revTPSS gives CaCdSn₂ (P4/mmm, no. 123) (+2.4% biaxial strain in (001), no Poisson relaxation) a density of states N(E) averaged over approximately EF ± 0.2 eV of 0.396 states/eV per atom, an energy relative to the unstrained structure of 6.845 meV per atom and an average in-plane stress (tensile positive) of 2.430 GPa.
PBEsol predicts that RuCoAl2 (P4/mmm) (at 6 GPa) has a density of states N(E) averaged over approximately EF ± 0.2 eV of 0.529 states/eV per atom and an average band velocity magnitude at EF of 4.094 10⁵ m/s.
LDA gives Co₂HfSi₂ (I4/mmm, no. 139) a density of states N(E) averaged over approximately EF ± 0.2 eV of 0.537 states/eV per atom.
PBEsol predicts that Hf₄MoN₅ (R3̄m, no. 166) has a density of states N(E) averaged over approximately EF ± 0.2 eV of 0.406 states/eV per atom.
PBEsol+D3(BJ) gives RbSb₂ (Fd3̄m, no. 227) (remark: doubtful) a density of states N(E) averaged over approximately EF ± 0.2 eV of 0.893 states/eV per atom.
WC predicts that Ti3MoSi3Ge (Pmm2) (+2.4% biaxial strain in the (100) plane, other dimensions held) has a density of states N(E) averaged over approximately EF ± 0.2 eV of 0.633 states/eV per atom.
PBE predicts that AlMo₂Re₂Zn (Cm, no. 8) has a density of states N(E) averaged over approximately EF ± 0.2 eV of 0.557 states/eV per atom.
LDA predicts that NaSn₃ (Pm3̄m, no. 221) (uniaxial strain ε = +1.2% along [001]) has a density of states N(E) averaged over approximately EF ± 0.2 eV of 0.410 states/eV per atom, an energy relative to the unstrained structure of 0.449 meV per atom and a uniaxial tensile stress (negative in compression) of 0.362 GPa.